DFT results

* F_i in a-In-Ga-O (In:Ga = 3:1), avg. over sites: r²SCAN + transition-state theory (remark: a learned potential made the glass; not checked against measurements; a lower hop is often missed; one hop doesn't show how mobile it is) log₁₀(k/s⁻¹) for the lowest-barrier F hop to another site, q = -1, 100 °C 0.2, log₁₀(k/s⁻¹) for the lowest-barrier F hop to another site, q = -1, 250 °C 3.8, log₁₀(k/s⁻¹) for the lowest-barrier F hop to another site, q = -1, 400 °C 5.8
* amorphous indium hafnium zinc oxide (In:Hf:Zn = 3:1:2 in atomic ratio) with interstitial hydrogen, avg. over sites: DD-PBE0 + transition-state theory with r²SCAN prefactors (remark: a learned potential made the glass; not checked against measurements; leaves out hops that are too fast for the theory, which lowers the mean) log10 of the intersite proton jump rate in Hz at 400 °C, lowest-barrier hop between O sites, charge state +1 8.5
* fluorine substituting for oxygen in amorphous InGaZnO4 with a low density of 5.24 g/cm³, avg. over sites: HISS + transition-state theory with r²SCAN prefactors (remark: a learned potential made the glass; not checked against measurements; a lower hop is often missed; one hop doesn't show how mobile it is) log₁₀(k/s⁻¹) for the lowest-barrier F hop to another site, q = +1, 100 °C -5.7, log₁₀(k/s⁻¹) for the lowest-barrier F hop to another site, q = +1, 250 °C -0.3, log₁₀(k/s⁻¹) for the lowest-barrier F hop to another site, q = +1, 400 °C 2.8
* amorphous indium gallium zinc oxide (In:Ga:Zn = 5:1:3 in atomic ratio) with interstitial hydrogen, avg. over sites: DD-PBE0 + transition-state theory with r²SCAN prefactors (remark: a learned potential made the glass; not checked against measurements; leaves out hops that are too fast for the theory, which lowers the mean) log10 of the intersite proton jump rate in Hz at 400 °C, lowest-barrier hop between O sites, charge state +1 7.8
* O vacancy occupied by two H in amorphous Ga2O3, avg. over sites: HSE06 + transition-state theory with r²SCAN prefactors (remark: a learned potential made the glass; not checked against measurements) log10(Γ/s⁻¹) of the minimum-barrier 2 H(metal) → H(metal) + hydroxyl transition, q = 0, T = 100 °C -3.5, log10(Γ/s⁻¹) of the minimum-barrier 2 H(metal) → H(metal) + hydroxyl transition, q = 0, T = 250 °C 1.3, log10(Γ/s⁻¹) of the minimum-barrier 2 H(metal) → H(metal) + hydroxyl transition, q = 0, T = 400 °C 4.0
* O_i in a-In-Zn-O (In:Zn = 5:1), avg. over sites: r²SCAN + transition-state theory (remark: a learned potential made the glass; not checked against measurements; it may sooner change its charge at most sites; a lower hop is often missed) lg of the lowest-barrier O-O bond exchange rate to another O pair in s⁻¹, charge 0, at 100 °C -1.1, lg of the lowest-barrier O-O bond exchange rate to another O pair in s⁻¹, charge 0, at 250 °C 3.0, lg of the lowest-barrier O-O bond exchange rate to another O pair in s⁻¹, charge 0, at 400 °C 5.3
* amorphous indium gallium zinc oxide (In:Ga:Zn = 2:1:1 in atomic ratio) with interstitial fluorine, avg. over sites: HSE06 + transition-state theory with r²SCAN prefactors (remark: a learned potential made the glass; not checked against measurements; a lower hop is often missed; one hop doesn't show how mobile it is) log₁₀(k/s⁻¹) for the lowest-barrier F hop to another site, q = -1, 100 °C -0.3, log₁₀(k/s⁻¹) for the lowest-barrier F hop to another site, q = -1, 250 °C 3.4, log₁₀(k/s⁻¹) for the lowest-barrier F hop to another site, q = -1, 400 °C 5.5
* amorphous indium gallium zinc oxide (In:Ga:Zn = 1:1:2 in atomic ratio) with interstitial fluorine, avg. over sites: HSE06 (relaxed in HSE06) + transition-state theory with r²SCAN prefactors (remark: a learned potential made the glass; not checked against measurements; a lower hop is often missed; one hop doesn't show how mobile it is) log₁₀(k/s⁻¹) for the lowest-barrier F hop to another site, q = -1, 100 °C -2.1, log₁₀(k/s⁻¹) for the lowest-barrier F hop to another site, q = -1, 250 °C 2.2, log₁₀(k/s⁻¹) for the lowest-barrier F hop to another site, q = -1, 400 °C 4.5
* interstitial Cl in amorphous In-Ga-Zn oxide (In:Ga:Zn = 1:2:1), mean over sites: HISS + transition-state theory with r²SCAN prefactors (remark: a learned potential made the glass; not checked against measurements; a lower hop is often missed; one hop doesn't show how mobile it is) log₁₀(k/s⁻¹) for the lowest-barrier Cl hop to another site, q = -1, 100 °C -5.9, log₁₀(k/s⁻¹) for the lowest-barrier Cl hop to another site, q = -1, 250 °C -0.5, log₁₀(k/s⁻¹) for the lowest-barrier Cl hop to another site, q = -1, 400 °C 2.4
* interstitial H in amorphous Ga-Zn oxide (Ga:Zn = 1:5), mean over sites: DD-PBE0 + transition-state theory with r²SCAN prefactors (remark: a learned potential made the glass; not checked against measurements; a larger cell would probably lower r2SCAN's barrier at most sites) log10 k_hop(100 °C) in s⁻¹, minimum-Ea transfer of H from a metal cation to a lattice oxygen giving OH, charge state -1 -0.6
* V_O in a-In-Hf-O (In:Hf = 5:1), avg. over sites: HSE06 (relaxed in HSE06) + transition-state theory with r²SCAN prefactors (remark: a learned potential made the glass; not checked against measurements; leaves out hops that are too fast for the theory, which lowers the mean) log10(rate/s⁻¹) at T = 100 °C, vacancy migration by the lowest-barrier single hop, charge +2 4.7, log10(rate/s⁻¹) at T = 250 °C, vacancy migration by the lowest-barrier single hop, charge +2 7.0, log10(rate/s⁻¹) at T = 400 °C, vacancy migration by the lowest-barrier single hop, charge +2 8.1
* amorphous indium gallium zinc oxide (In:Ga:Zn = 1:3:6 in atomic ratio) with interstitial chlorine, avg. over sites: HISS + transition-state theory with r²SCAN prefactors (remark: a learned potential made the glass; not checked against measurements; a lower hop is often missed; one hop doesn't show how mobile it is) log₁₀(k/s⁻¹) for the lowest-barrier Cl hop to another site, q = -1, 100 °C -6.2, log₁₀(k/s⁻¹) for the lowest-barrier Cl hop to another site, q = -1, 250 °C -0.7, log₁₀(k/s⁻¹) for the lowest-barrier Cl hop to another site, q = -1, 400 °C 2.3
* fluorine-on-oxygen substitutional defect in amorphous indium-gallium-zinc oxide (In:Ga:Zn molar ratio of 2:1:3), avg. over sites: HISS + transition-state theory with r²SCAN prefactors (remark: a learned potential made the glass; not checked against measurements; a lower hop is often missed; one hop doesn't show how mobile it is) log₁₀(k/s⁻¹) for the lowest-barrier F hop to another site, q = +1, 100 °C -13.9, log₁₀(k/s⁻¹) for the lowest-barrier F hop to another site, q = +1, 250 °C -6.3, log₁₀(k/s⁻¹) for the lowest-barrier F hop to another site, q = +1, 400 °C -2.1
* V_OH defect (one H inside an O vacancy) in amorphous SnO2, avg. over sites: HISS + transition-state theory with r²SCAN prefactors (remark: a learned potential made the glass; not checked against measurements; in r2SCAN it would probably ionise first at some sites) log10(k/s⁻¹) of the lowest-barrier metal-to-metal H hop at 100 °C, q = +1 -9.8, log10(k/s⁻¹) of the lowest-barrier metal-to-metal H hop at 250 °C, q = +1 -3.1, log10(k/s⁻¹) of the lowest-barrier metal-to-metal H hop at 400 °C, q = +1 0.5
* O vacancy holding one H in amorphous In-W oxide (In:W = 14:1), avg. over sites: HISS + transition-state theory with r²SCAN prefactors (remark: a learned potential made the glass; not checked against measurements; only 6 of 12 sites gave a value; in r2SCAN it would probably ionise first at most sites) log10 k_hop(100 °C) in s⁻¹, minimum-Ea transfer of H from a metal cation to a lattice oxygen giving OH, charge state +1 -6.8, log10 k_hop(250 °C) in s⁻¹, minimum-Ea transfer of H from a metal cation to a lattice oxygen giving OH, charge state +1 -1.1, log10 k_hop(400 °C) in s⁻¹, minimum-Ea transfer of H from a metal cation to a lattice oxygen giving OH, charge state +1 2.1
* O vacancy holding one H in amorphous Ga-Zn oxide (Ga:Zn = 5:1), avg. over sites: r²SCAN + transition-state theory (remark: a learned potential made the glass; not checked against measurements) log10(k/s⁻¹) of the lowest-barrier metal-to-metal H hop at 250 °C, q = +1 -1.1
* amorphous indium gallium zinc oxide (In:Ga:Zn = 5:1:6 in atomic ratio) with interstitial oxygen, avg. over sites: HISS + transition-state theory with r²SCAN prefactors (remark: a learned potential made the glass; not checked against measurements; it may sooner change its charge at most sites; a lower hop is often missed) lg of the lowest-barrier O-O bond exchange rate to another O pair in s⁻¹, charge 0, at 100 °C -11.0, lg of the lowest-barrier O-O bond exchange rate to another O pair in s⁻¹, charge 0, at 250 °C -4.0, lg of the lowest-barrier O-O bond exchange rate to another O pair in s⁻¹, charge 0, at 400 °C -0.2
* H_i in a-In-Al-O (In:Al = 2:1), avg. over sites: DD-PBE0 + transition-state theory with r²SCAN prefactors (remark: a learned potential made the glass; not checked against measurements; in r2SCAN it would probably ionise first at some sites) log10(k/s⁻¹) of the lowest-barrier metal-to-metal H hop at 100 °C, q = -1 1.8, log10(k/s⁻¹) of the lowest-barrier metal-to-metal H hop at 250 °C, q = -1 5.1, log10(k/s⁻¹) of the lowest-barrier metal-to-metal H hop at 400 °C, q = -1 6.8
* interstitial F in amorphous In-Ga-Zn oxide (In:Ga:Zn = 4:2:3), mean over sites: HISS + transition-state theory with r²SCAN prefactors (remark: a learned potential made the glass; not checked against measurements; a lower hop is often missed; one hop doesn't show how mobile it is) log₁₀(k/s⁻¹) for the lowest-barrier F hop to another site, q = -1, 100 °C -5.6, log₁₀(k/s⁻¹) for the lowest-barrier F hop to another site, q = -1, 250 °C -0.2, log₁₀(k/s⁻¹) for the lowest-barrier F hop to another site, q = -1, 400 °C 2.7
* H_i in a-In-Si-O (In:Si = 14:1), avg. over sites: DD-PBE0 + transition-state theory with r²SCAN prefactors (remark: a learned potential made the glass; not checked against measurements; in r2SCAN it would probably ionise first at some sites) log10(k/s⁻¹) of the lowest-barrier metal-to-metal H hop at 100 °C, q = -1 2.1, log10(k/s⁻¹) of the lowest-barrier metal-to-metal H hop at 250 °C, q = -1 5.3, log10(k/s⁻¹) of the lowest-barrier metal-to-metal H hop at 400 °C, q = -1 7.1
* amorphous indium gallium zinc oxide (In:Ga:Zn = 10:1:1 in atomic ratio) with interstitial hydrogen, avg. over sites: HSE06 + transition-state theory with r²SCAN prefactors (remark: a learned potential made the glass; not checked against measurements; in r2SCAN it would probably ionise first at some sites) log10(k/s⁻¹) of the lowest-barrier metal-to-metal H hop at 100 °C, q = -1 1.4
* one H substituting for O in amorphous In-Ga-Zn oxide (In:Ga:Zn = 2:1:2), avg. over sites: DD-PBE0 + transition-state theory with r²SCAN prefactors (remark: a learned potential made the glass; not checked against measurements; in r2SCAN it would probably ionise first at some sites) log10 k_hop(100 °C) in s⁻¹, minimum-Ea transfer of H from a metal cation to a lattice oxygen giving OH, charge state +1 -2.7, log10 k_hop(250 °C) in s⁻¹, minimum-Ea transfer of H from a metal cation to a lattice oxygen giving OH, charge state +1 1.8
* H_i in a-In-Ta-O (In:Ta = 5:1), avg. over sites: HSE06 + transition-state theory with r²SCAN prefactors (remark: a learned potential made the glass; not checked against measurements; leaves out hops that are too fast for the theory, which lowers the mean) log10 of the intersite proton jump rate in Hz at 400 °C, lowest-barrier hop between O sites, charge state +1 8.4
* one H captured at an O vacancy in the amorphous phase of In2O3 (cells of 150 atoms), avg. over sites: HSE06 (relaxed in HSE06) + transition-state theory with r²SCAN prefactors (remark: a learned potential made the glass; not checked against measurements; in r2SCAN it would probably ionise first at most sites) log10(k/s⁻¹) of the lowest-barrier metal-to-metal H hop at 100 °C, q = +1 -3.6, log10(k/s⁻¹) of the lowest-barrier metal-to-metal H hop at 250 °C, q = +1 1.2, log10(k/s⁻¹) of the lowest-barrier metal-to-metal H hop at 400 °C, q = +1 3.8